| Formula | System | Functional | Remark | Result |
|---|---|---|---|---|
| H-adsorbed Ni(111) (θ = 6.4 H/nm², initially adsorbate-free surface) | 0.62 nm² slab cell | r²SCAN+rVV10 | from a provisional projection | average back-bond ICOHP to Ni before surface modification (bonds that stay intact, surface Ni that receives 1 added H) -1.09 eV; final-state average ICOHP of the unbroken back bonds to Ni of surface Ni atoms having 1 added H neighbours -1.03 eV |
| initially unpassivated NiAl(110) with chlorine adsorbed to an areal density of 1.1 atoms/nm² | 0.92 nm² slab cell | r²SCAN+rVV10 | from a provisional projection | mean ICOHP of the intact Al–Ni back bonds before modification, for surface Al bonded to 1 Cl of the added atoms -1.42 eV; ICOHP_avg,after of retained Al–Ni back bonds for surface Al coordinated by 1 added Cl -1.26 eV |